Compound; System; Theory; Remark; Result
transition state of the gas-phase reaction Hf(CH3O)(MeCp)2(CH3) + HOSiH2OSiH2OH → Hf(OSiH2OSiH2OH)(CH3O)(MeCp)(CH3) + MeCpH; "singlet path, step 1 of 2; path: direct proton transfer from the second OH; second reactant: a molecular model of a pair of neighbouring silanols; surface modeled: silica; MeCpH: 1-methylcyclopentadiene"; ωB97X-D3(BJ); -; "Hf-C bond length (bond that breaks during the reaction) 3.24 angstrom; hafnium-carbon bond order from Mayer analysis for the bond that the reaction breaks 0.29; H-O distance (shorter bond that the reaction breaks) 1.00 Å; H-O Mayer bond order (shorter bond that the reaction breaks) 0.78; H-O distance (longer bond that the reaction breaks) 1.18 Å; H-O Mayer bond order (longer bond that the reaction breaks) 0.40"
Hf(CH3)2I2 + Al(CH3)3 → Hf(CH3)3I + Al(CH3)2I (gas-phase ligand exchange); -; ωB97X-D3(BJ); -; "newly formed Hf–C bond distance in product 1 2.20 angstrom; Mayer bond order between the newly bonded Hf and C atoms in the first product 1.04; Hirshfeld charge of Hf in the first product 0.70 e; length of the new aluminum–iodine bond in the second reaction product 2.47 angstrom; second-product Mayer bond order for the newly created Al–I bond 1.13; net charge on Al in the second product from Hirshfeld population analysis 0.53 e"
gas-phase reaction Hf(N(CH3)2)3Cp + cyclo[NHSiH2NHSiH2] → Hf(NHSiH2NHSiH2(cyclo[CHCHCHCHCH]))(N(CH3)2)3; "second reactant: a molecular model of a silazane ring of two Si; surface modeled: silicon nitride"; ωB97X-D3(BJ); the new group bends back onto the metal, which a surface may not allow; "distance in the product between the formerly bonded Hf and C atoms 5.23 angstrom; product Mayer bond order for the broken hafnium–carbon bond 0.00; distance between the newly bonded Hf and N atoms in the product 2.11 angstrom; Mayer bond index for the Hf-N bond formed in the product 0.92; distance between the newly bonded Si and C atoms in the product 1.91 angstrom; Mayer bond index for the Si-C bond formed in the product 0.90"
transition state of the gas-phase reaction Hf(MeCp)2(CH3)2 + cyclo[NHSiH2NHSiH2] → Hf(NHSiH2NHSiH2CH3)(MeCp)2(CH3); "singlet path; second reactant: a molecular model of a silazane ring of two Si; surface modeled: silicon nitride"; ωB97X-D3(BJ); -; "Hf···C separation in the bond undergoing cleavage 2.56 angstrom; Mayer bond order of the scissile hafnium–carbon bond 0.67; Si···N separation in the bond undergoing cleavage 1.81 angstrom; Mayer bond order of the scissile silicon–nitrogen bond 0.83; Hf-N distance (forming bond) 2.35 angstrom; Mayer bond order (MBO) of the Hf–N bond being formed 0.43"
HfI4 + Al(C2H5)3 → Hf(C2H5)I3 + Al(C2H5)2I (gas-phase ligand exchange); -; ωB97X-D3(BJ); -; "newly formed Hf–C bond distance in product 1 2.15 angstrom; Mayer bond order between the newly bonded Hf and C atoms in the first product 1.07; Hirshfeld charge of Hf in the first product 0.46 e; length of the new aluminum–iodine bond in the second reaction product 2.47 angstrom; second-product Mayer bond order for the newly created Al–I bond 1.15; net charge on Al in the second product from Hirshfeld population analysis 0.51 e"
transition state of the gas-phase reaction Hf(CH3O)(MeCp)2(CH3) + cyclo[OSiH2OSiH2OSiH2] → Hf(OSiH2OSiH2OSiH2CH3)(CH3O)(MeCp)2; "singlet path; second reactant: a molecular model of a siloxane ring of three Si; surface modeled: silica"; ωB97X-D3(BJ); -; "Hf···C separation in the bond undergoing cleavage 2.39 angstrom; Mayer bond order of the scissile hafnium–carbon bond 0.67; Si···O separation in the bond undergoing cleavage 1.70 angstrom; Mayer bond order of the scissile silicon–oxygen bond 0.84; Hf-O distance (forming bond) 2.44 angstrom; Mayer bond order (MBO) of the Hf–O bond being formed 0.20"